When AsCuGe (No. 216) is calculated with DFT (LDA), the average DOS within approximately ±0.2 eV of the Fermi level is 0.228 states/eV per atom, the ⟨v_F⟩ is 5.279 10⁵ m/s, the Voigt–Reuss–Hill shear modulus is 26.62 GPa, the aggregate Young's modulus Y (VRH) is 73.60 GPa, the single-crystal elastic constant C11 is 158.2 GPa and the single-crystal elastic constant C12 is 77.02 GPa. We ran DFT-r2SCAN on WMoSi4 (P2) (+1.5% biaxial strain in the (001) plane) (remark: doubtful: it includes the strain energy of another functional's geometry) and found that its elastic strain energy is 3.979 meV/atom. When Al2BaHfO6 (No. 155) is calculated with MACE-MPA-0 (machine-learned potential), the formation energy from the elements is -3.00 eV per atom. When ErS (No. 225) is calculated with DFT-PBE (remark: not the ground state), the magnetization M is 1.12 μB per atom. When HfWN2 (P-6m2) is calculated with revPBE, the average DOS within approximately ±0.2 eV of the Fermi level is 0.283 states/eV per atom. When TaCo2Ag (P4/mmm) is calculated with DFT-PBEsol, the mean atomic volume is 13.2 Å³ per atom. When Al2CoRu (No. 123) (sheared by +4.5% between the [110] and [001] axes) is calculated with DFT-r2SCAN, the softest optical mode frequency at q = 0 (negative if unstable) is 185.7 1/cm. When AlInO6Zn3 (No. 160) (+2% uniaxial deformation along [0001]) is calculated with DFT-r2SCAN, the mean atomic volume is 11.5 Å³ per atom.